DFT results

Calculations on Zn(NH3)I [C2/m] with HSE06+D3 yield a total magnetic moment per atom of 0.00 Bohr magnetons per atom.
Calculations on rhombohedral PbBiSe2 [R-3m] with r²SCAN yield a total magnetic moment per atom of 0.00 Bohr magnetons per atom.
Calculations on cubic Hf3HgN [Pm-3m] with r²SCAN yield a total magnetic moment per atom of 0.05 Bohr magnetons per atom.
Calculations on tetragonal Sc2PbH2 [I4/mmm] with r²SCAN yield a total magnetic moment per atom of 0.00 Bohr magnetons per atom.
Calculations on triclinic HgSeO2F [P-1] with r2SCAN+rVV10 yield a total magnetic moment per atom of 0.00 Bohr magnetons per atom.
With vdW-DF-cx, we obtain for K3OBr [C2/m] a total magnetic moment per atom of 0.00 Bohr magnetons per atom.
With r2SCAN+rVV10, we obtain for rhombohedral Cs2NaRhF6 [R-3m] a total magnetic moment per atom of 0.00 Bohr magnetons per atom.
With r2SCAN+rVV10, we obtain for orthorhombic LiTlC4 [Immm] a total magnetic moment per atom of 0.00 Bohr magnetons per atom.
Calculations on RbB5C [P4mm] with r²SCAN yield a total magnetic moment per atom of 0.00 Bohr magnetons per atom.
With r²SCAN, we obtain for 1T-NbSe2 [P-3m1] a total magnetic moment per atom of 0.00 Bohr magnetons per atom.
Calculations on cubic LiNbNiZn [F-43m] with PBE yield a total magnetic moment per atom of 0.00 Bohr magnetons per atom.
With r²SCAN, we obtain for Pd3Sb [Fm-3m] a total magnetic moment per atom of 0.00 Bohr magnetons per atom.
Calculations on Ba3NbCuAs4 [P21/m] with HSE06 yield a total magnetic moment per atom of 0.00 Bohr magnetons per atom.
With r²SCAN, we obtain for cubic LuYHg2 [Fm-3m] a total magnetic moment per atom of 0.00 Bohr magnetons per atom.
Calculations on trigonal HfZnAs2 [P3m1] with HSE06 yield a total magnetic moment per atom of 0.00 Bohr magnetons per atom.
Calculations on orthorhombic SrMgIn2O5 [Cmcm] with r²SCAN yield a total magnetic moment per atom of 0.00 Bohr magnetons per atom.
With r²SCAN, we obtain for orthorhombic Li2TlBO3 [Pmmn] a total magnetic moment per atom of 0.00 Bohr magnetons per atom.
Calculations on Li2V5Os [P-4m2] with r²SCAN yield a total magnetic moment per atom of 0.00 Bohr magnetons per atom.
With r²SCAN, we obtain for orthorhombic Ca2Pd [Pnma] a total magnetic moment per atom of 0.00 Bohr magnetons per atom.
Calculations on rhombohedral K4Cu3Sn20 [R3] with r2SCAN+rVV10 yield a total magnetic moment per atom of 0.00 Bohr magnetons per atom.
With r²SCAN, we obtain for Fe2VAl [Fm-3m] a total magnetic moment per atom of 0.00 Bohr magnetons per atom.
With r²SCAN, we obtain for tetragonal Cs3GaF6 [I4/m] a total magnetic moment per atom of 0.00 Bohr magnetons per atom.
Calculations on orthorhombic Cs2TaO3F [Cmmm] with r2SCAN+rVV10 yield a total magnetic moment per atom of 0.00 Bohr magnetons per atom.
With PBE, we obtain for rhombohedral Na2TiWO6 [R3] a total magnetic moment per atom of 0.00 Bohr magnetons per atom.